First-principles data

When Sc2Ni2Al intermetallic (space group Immm) is calculated with r2SCAN meta-GGA, the elastic constant C11 is 195 GPa, the elastic constant C12 is 78.0 GPa, the elastic constant C13 is 96.5 GPa, the elastic constant C22 is 228 GPa, the elastic constant C23 is 66.2 GPa and the elastic constant C33 is 159 GPa.

When scandium iridium aluminum germanide (Sc3IrAl3Ge2) (space group P-62m) is calculated with r2SCAN meta-GGA, the elastic constant C11 is 207 GPa, the elastic constant C12 is 56.5 GPa, the elastic constant C13 is 71.5 GPa, the elastic constant C33 is 229 GPa and the elastic constant C44 is 103 GPa.

When Sc3RhPdGa3Ge (space group P-6) is calculated with r2SCAN meta-GGA, the elastic constant C11 is 178 GPa, the elastic constant C12 is 73.0 GPa, the elastic constant C13 is 99.4 GPa, the elastic constant C33 is 142 GPa and the elastic constant C44 is 68.3 GPa.

We ran r2SCAN meta-GGA on PdAg2 intermetallic (space group C2/m) and found that its elastic constant C46 is 7.7 GPa.

When silver manganese oxide (AgMnO3) (space group P-1) is calculated with r²SCAN+U, the elastic constant C45 is 14.9 GPa, the elastic constant C46 is -0.9 GPa and the elastic constant C56 is -1.5 GPa.

When Ge3As2P (space group C2/m) is calculated with r²SCAN+rVV10, the elastic constant C44 is 25.3 GPa, the elastic constant C55 is 22.5 GPa, the elastic constant C66 is 36.1 GPa, the elastic constant C15 is 16.3 GPa, the elastic constant C25 is 8.9 GPa and the elastic constant C35 is 20.0 GPa.

We ran r2SCAN meta-GGA on ZrAgInSn intermetallic (space group Pmmm) and found that its elastic constant C11 is 155 GPa, its elastic constant C12 is 73.5 GPa, its elastic constant C13 is 64.6 GPa, its elastic constant C22 is 145 GPa, its elastic constant C23 is 72.9 GPa and its elastic constant C33 is 134 GPa.

We ran r2SCAN meta-GGA on platinum boride (Pt4B) (space group P4/nmm) (remark: elastically unstable) and found that its elastic constant C11 is 342 GPa, its elastic constant C12 is 323 GPa, its elastic constant C13 is 156 GPa, its elastic constant C33 is 454 GPa, its elastic constant C44 is -31.2 GPa and its elastic constant C66 is 219 GPa.

We ran r2SCAN meta-GGA on B2 LaTl and found that its elastic constant C11 is 62.2 GPa, its elastic constant C12 is 46.8 GPa and its elastic constant C44 is 29.9 GPa.

When Au2AlSn intermetallic (space group P21/m) is calculated with r2SCAN meta-GGA, the elastic constant C46 is -0.7 GPa.

We ran r2SCAN meta-GGA on Y4AgSeS2 (space group P2/m) and found that its elastic constant C11 is 126 GPa, its elastic constant C12 is 46.2 GPa, its elastic constant C13 is 68.6 GPa, its elastic constant C22 is 135 GPa, its elastic constant C23 is 70.2 GPa and its elastic constant C33 is 105 GPa.

We ran r2SCAN meta-GGA on CoRh2Ir2 intermetallic (space group Immm) and found that its elastic constant C11 is 566 GPa, its elastic constant C12 is 199 GPa, its elastic constant C13 is 137 GPa, its elastic constant C22 is 443 GPa, its elastic constant C23 is 222 GPa and its elastic constant C33 is 534 GPa.

We ran r2SCAN meta-GGA on HfTiIr intermetallic (space group Imma) and found that its elastic constant C44 is 87.0 GPa, its elastic constant C55 is 101 GPa and its elastic constant C66 is 80.1 GPa.

When LaPdCuAl5 intermetallic (space group Imm2) is calculated with r2SCAN meta-GGA, the elastic constant C11 is 172 GPa, the elastic constant C12 is 69.5 GPa, the elastic constant C13 is 50.0 GPa, the elastic constant C22 is 182 GPa, the elastic constant C23 is 63.9 GPa and the elastic constant C33 is 175 GPa.

We ran r2SCAN meta-GGA on Ca2Zn intermetallic (space group C2/m) and found that its elastic constant C46 is -3.3 GPa.

We ran r²SCAN+U on cobalt platinum tin oxide (CoPtSnO6) (space group P42nm) and found that its elastic constant C11 is 263 GPa, its elastic constant C12 is 201 GPa, its elastic constant C13 is 159 GPa, its elastic constant C33 is 422 GPa, its elastic constant C44 is 95.1 GPa and its elastic constant C66 is 174 GPa.